Computed values

According to r²SCAN molecular dynamics, one impact of a neutral 25 eV Xe atom on reconstructed a-SiO<sub>2</sub> surface with F (perpendicular impact, aimed 0.56 Å laterally from a F atom lying 1.4 Å beneath the top and 0.92 Å from a Si atom 2.3 Å beneath the top, 0 K slab) (remark: not checked against measurements; the slab is thin for this impact; one trajectory, not a mean; a learned potential made the glass) has an angle of emergence of the backscattered Xe from the normal of 15 deg and a scattering angle of reflected Xe relative to the incident direction of 165 deg.